With PBE, we obtain for Pt/Rh(111) under +1% strain at 150 °C and 10000 Pa (remark: counted from water less hydrogen) an energy of oxygen in the adsorbed state of 1.85 eV.
With RPBE, we obtain for Os₃Au/Ru(0001) under −1% strain at 300 °C and 10000 Pa (remark: counted from water less hydrogen) an energy of oxygen in the adsorbed state of -0.13 eV.
With RPBE, we obtain for Pt(111) (ε = +2%, T = 50 °C, p = 100 Pa) (remark: counted from water less hydrogen) an energy of oxygen in the adsorbed state of 1.34 eV.
Calculations on the Pt overlayer on Ru(0001) at a temperature of 180 °C and a pressure of 10000 Pa with RPBE (remark: counted from water less hydrogen) yield an energy of oxygen in the adsorbed state of 2.26 eV.
Calculations on Rh/Ru(0001) under +1.5% strain at 290 °C and 10000 Pa with PBE (remark: counted from water less hydrogen) yield an energy of oxygen in the adsorbed state of 0.61 eV.
Calculations on Cu₃Pd/Cu(111) under +1.5% strain at 400 °C and 100 Pa with RPBE (remark: counted from water less hydrogen) yield an energy of oxygen in the adsorbed state of 1.12 eV.
Calculations on Os(0001) (ε = +2%, T = 270 °C, p = 10000 Pa) with PBE (remark: counted from water less hydrogen) yield an energy of oxygen in the adsorbed state of -0.21 eV.
With PBE, we obtain for Cu₃Au/Ru(0001) under −1% strain at 150 °C and 100 Pa (remark: counted from water less hydrogen) an energy of oxygen in the adsorbed state of 1.07 eV.